Calculated properties

When a regular Si atom (as a self-trapping site) near the interface of HfO2/SiO2 on Si(110) (0.2 Å into the amorphous HfO2 from interface 3, the second interface of SiO2 with HfO2, at a site bonded to 4 O) is calculated with r2SCAN (remark: one site in one model; shallow levels aren't counted), the single stable charge state over the full range of EF in the Si gap is 0.00 e.

We ran HSE06 on the complex formed by a Ge substitutional on Zr and a Mg substitutional on Zr in monoclinic zirconium dioxide (minimum-energy configuration at every charge state) (remark: the pair may not be bound; not checked against measurements) and found that its ΔEf (q = -4, EF = E_VBM) at a hydrostatic volume change ΔV/V0 = -1.5% is 250 meV, its ΔEf (q = -4, EF = E_VBM) at a hydrostatic volume change ΔV/V0 = +1.5% is -186 meV, its strain-induced shift in formation energy under -2% in-plane biaxial strain on (001), q = -4, EF = E_VBM is 647 meV, its strain-induced shift in formation energy under +2% in-plane biaxial strain on (001), q = -4, EF = E_VBM is -534 meV, its ΔEf (q = -4, EF = E_VBM) at -1% strain under uniaxial stress along [100] is 219 meV and its ΔEf (q = -4, EF = E_VBM) at +1% strain under uniaxial stress along [100] is -218 meV.

When an Al atom (in CH3Al; bonded to C, and to 3 O of the surface) of reacted AlMe3 (split into CH3Al (on O), CH3 (on O) and CH3CuO (with CuO from the slab, with no bond to the surface)) on bare Cu2O(111) (coverage 0.81 per nm²) is calculated with r²SCAN ΔSCF on r²SCAN+rVV10 geometries (remark: its lab check passed, but had no case like this; another termination may be more stable; the surface is metastable, as it has a lower form; includes a rearrangement of the slab; its calibration, in a metal, may not carry over; other products may be lower), the Al 2p3/2 binding energy (referenced to the vacuum level of the adsorbate-free surface, calibrated to one measured line) is 78.47 eV.

When B on Si's site next to O on N's site in Si2N2O in Cmc21 (in its lowest form at each charge) is calculated with r2SCAN (remark: the pair may not be bound; not checked against measurements), the lowest principal elastic dipole moment at charge -2 and EF = Ev (positive sign: defect expands the lattice) is -12.9 eV, the P2 (principal elastic dipole components ordered P1 ≤ P2 ≤ P3, positive = expansive), q = -2, EF = E_VBM is 4.6 eV and the elastic dipole tensor, max. principal value (q = -2, EF at VBM, > 0 for expansion) is 14.2 eV.

When an In atom (bonded to 5 O; 3.28 Å from the defect) at two interstitial H from a split H2 (charge 0; as one H on metal and a hydroxyl; the metals nearest to either H are In at 1.7 Å, In at 2.7 Å, In at 2.8 Å, In at 2.9 Å and In at 3.2 Å) in amorphous In2O3 is calculated with r2SCAN (remark: not checked against measurements; a learned potential made the glass; includes a lasting rearrangement of the glass; with the core hole its sign may differ), the initial-state In 1s core-level binding energy shift relative to the In average in the defect-free film is -0.05 eV and the initial-state contribution to the In 1s binding energy shift, referenced to the same atom with no defect present is -0.17 eV.

When an ordered monolayer of the thiol C8H18S (R-SH → RS* + ½ H2, R = octyl) on bare WC(0001), ending in W (4.55 molecules/nm², 1 per cell) is calculated with optB88-vdW on rev-vdW-DF2 geometries (remark: this kind of calculation missed its lab check; such changes were mostly too negative; noisy by about 0.05 eV), the work function shift relative to the uncoated surface is -2.23 eV.

We ran ωB97X-D3(BJ) on the gas-phase formation of Hf(NH2)2I2 and HI from Hf(NH2)I3 and NH3 by protonolysis and found that its activation entropy ΔS‡ at 298 K and 1 bar for the singlet pathway from isolated reactants is -167.2 J/(mol K) and its ZPE contribution to ΔH‡ relative to the separated reactants on the singlet surface is -7.6 kJ mol⁻¹.

When C on N's site next to Mg on Al's site in wurtzite AlN in P63mc (charge +1, spin 1/2, about C1 symmetry, nucleus: N with 4 Al at 1.85 to 1.90 Å, 3.09 Å from the atom with the most spin) is calculated with PBEsol on HSE06 geometries (remark: this charge is never the stable one), the isotropic part of the nitrogen-14 hyperfine tensor is 6.26 MHz, the ¹⁴N anisotropic hyperfine constant b (A∥ = a + 2b) is 2.43 MHz, the ¹⁴N nuclear quadrupole coupling constant is -0.34 MHz and the N↑ − N↓ in the atom's Voronoi cell is 0.046 electrons.